Calculated properties

When the I⁻ + NbI₄⁺ ion-pair channel of gas-phase NbI₅ under electron impact is calculated with B2GP-PLYP-D3(BJ)//ωB97X-D3(BJ) (remark: not checked against measurements), the thermochemical threshold energy at 0 K is 5.58 eV.
We ran rev-vdW-DF2 on AlFI₂ adsorbed on CoAl(110) exposing both Al and Co atoms (remark: an adsorbate has partly split; some starts fell apart, so it may be short-lived) and found that its shortest bond from adsorbate Al to surface Co is 2.34 Å, its shortest bond from adsorbate Al to surface Al is 2.80 Å, its shortest bond from adsorbate I to surface Co is 2.56 Å, its shortest bond from adsorbate I to surface Al is 3.07 Å, its Al-F bond length within the adsorbate is 1.66 Å and its longest Al-I bond length within the adsorbate is 3.13 Å.
When a titanium-on-silicon substitution (TiSi) in 3C-silicon carbide (space group No. 216) (ground-state configuration in each charge state) is calculated with DD-r²SCAN (remark: not checked against measurements), the relaxation volume (charge 0) is 5.3 Å³, the slope of the formation energy with tensile biaxial strain in the (001) plane (charge 0) is -105 meV/% and the slope of the formation energy with tensile strain under uniaxial stress along [110] (charge 0) is -56 meV/%.
When a Zn atom (bonded to 5 O at 1.95 to 2.35 Å) in amorphous InGaZnO4 of low density (4.75 g/cm³) (defect-free, quenched sample 6) is calculated with HSE06 on r²SCAN geometries (remark: such values missed their lab check; a learned potential made the glass), the quadrupole coupling C_Q of ⁶⁷Zn is -22.5 MHz.